DFT results

Within SevenNet-0 (machine-learned potential), Ca4MgNbO6 in C2/m is found to have an energy of formation of -2.53 eV per atom.
Within r2SCAN, Co substituting for Mn in MnAu5Al in P4/mmm (1 in 4) is found to have a lattice constant a of 4.190 Å, a lattice constant c of 6.992 Å, a mean distance from the doped site to its 12 nearest neighbours of 2.889 Å and a change in volume per atom of -0.647 %.
rhombohedral NbCo$_2$Ni in R$\bar{3}$m was studied in PBEsol, where its density of states within about 0.4 eV of the Fermi level equals 0.825 states/eV per atom, its spin polarisation near the Fermi level equals -11.12 %, its shear modulus (Hill average) equals 121.2 GPa, its Young's modulus (Hill average) equals 312.2 GPa, its elastic constant C11 equals 417.8 GPa and its elastic constant C12 equals 168.9 GPa.
Within LDA, orthorhombic SnZnTe$_2$ in Pmmn (remark: doubtful) is found to have a density of states within about 0.4 eV of the Fermi level of 0.134 states/eV per atom.
In the lab, bulk Fe (phase not stated) shows a band gap of 0 eV (a metal, no gap). The (111) face of cubic Fe in Fm$\bar{3}$m (11.8 Å thick layer) was studied in PBEsol (remark: doubtful), where its calculated band gap equals 0.00 eV.
Within PBEsol, the (001) face of monoclinic LiFePb$_2$O$_6$ in C2/c (8.5 Å thick layer) (remark: not the ground state) is found to have a work function of 5.35 eV.
Within HSE06, the (001) surface of MgRuO4 in P2/c (5.0 Å film) is found to have an electron affinity of 5.57 eV.
Within r2SCAN, Mn replacing Zn (site 1 of 2) in trigonal ordered Cd$_{0.75}$Zn$_{0.25}$S in P3m1 (1 out of 6) is found to have a lattice constant a of 4.071 Å, a lattice constant c of 26.76 Å, a mean distance from the doped site to its 4 nearest neighbours of 2.481 Å and a change in volume per atom of 0.427 %.
Within PBEsol+DMFT, orthorhombic FeMn$_2$Co$_3$Pt$_4$ in Amm2 is found to have a largest lasting moment of a d shell in the paramagnet of 3.812 μB and a largest instantaneous moment of a d shell of 3.933 μB.
trigonal Sc$_3$Cu$_2$Zn in P$\bar{3}$m1 was studied in HISS, where its density of states within about 0.4 eV of the Fermi level equals 0.491 states/eV per atom.
Within LDA, Ta3V5Mo4Os4 in P-43m is found to have a density of states within about 0.4 eV of the Fermi level of 0.553 states/eV per atom.
P substituting for S (next to 4 Cd) in Cd3ZnS2Te2 in Pm (1 in 8) was studied in HSE06, where its calculated widest gap near the Fermi level equals 1.435 eV and its calculated gap between filled and empty levels equals 0.000 eV.
Within TASK, a free-standing 2D crystal of orthorhombic GeSbTe in Pnna (2-layer-thick film) is found to have an ionization potential of 5.15 eV.
Within PBEsol, Pd replacing Ga (site 1 of 2) in monoclinic CaGa$_4$O$_7$ in C2/c (12.5% Pd doping) is found to have a net spin moment of the cell of 1 μB and a largest spin moment on one atom of 0.450 μB.
tetragonal TiWCr$_2$N$_2$ in P4mm was studied in r2SCAN+rVV10, where its energy of formation equals -0.74 eV per atom.
Within r2SCAN, monoclinic Ba$_2$CaGa$_2$P$_4$ in C2/m (remark: doubtful) is found to have a hole mass (harmonic mean over directions) of 0.373 m_e.
Within HISS, the (311) face of body-centered cubic Au (6.4 Å thick layer) is found to have a density of states within about 0.2 eV of the Fermi level of 0.236 states/eV per atom.
The (100) face of tetragonal YNiCuSi$_2$ in I$\bar{4}$m2 (5.9 Å thick layer) was studied in r2SCAN, where its mean distance to the nearest neighbour equals 2.409 Å, its distance between the film's outermost nuclei equals 4.355 Å and its shortest distance between two atoms equals 2.225 Å.
hexagonal TaNi$_7$ in P$\bar{6}$m2 was studied in PBEsol, where its density of states within about 0.4 eV of the Fermi level equals 1.439 states/eV per atom.
monoclinic Hf$_5$ZrN$_5$ in C2/m was studied in PBEsol, where its density of states within about 0.4 eV of the Fermi level equals 0.356 states/eV per atom.
Within LDA, tetragonal Y$_4$Al$_2$O in I4/mmm is found to have a density of states within about 0.2 eV of the Fermi level of 0.599 states/eV per atom.
Within LDA, the (100) face of tetragonal In$_2$AlN$_3$ in I$\bar{4}$m2 (5.1 Å thick layer) (remark: doubtful: it includes the strain energy of another functional's geometry) is found to have a surface energy of 2.00 J/m².
The (0001) surface of Ta2W5 in R-3m (6.4 Å film) was studied in HSE06, where its calculated band gap equals 0.00 eV.
A neutral Ta-on-Cr antisite defect in trigonal Ta$_3$CrAl$_2$C$_2$ in P3m1 (cell size N$_{atoms}$ = 32) was studied in BEEF-vdW, where its density of states within about 0.4 eV of the Fermi level equals 0.446 states/eV per atom.